Simulation summary

We ran HISS on a Si dangling bond back-bonded to three C atoms near the interface of SiO2 on the polar faces of 4H-SiC (model 3) (0.6 Å into the 4H-SiC from interface 1, the Si face, (0001), of 4H-SiC against SiO2, total charge -1, reaction: Si-H + H in a bond of the channel → bare Si + H2) (remark: one path at one site in one model; the bonds that change differ from those named; the same calculation in HSE06 missed its lab check) and found that its energy of the initial state relative to the neutral dangling bond alone, H2 in the gas and an electron at the conduction edge of 4H-SiC is -1.16 eV, its energy of the transition state relative to the neutral dangling bond alone, H2 in the gas and an electron at the conduction edge of 4H-SiC is 0.62 eV and its energy of the final state relative to the neutral dangling bond alone, H2 in the gas and an electron at the conduction edge of 4H-SiC is -0.39 eV.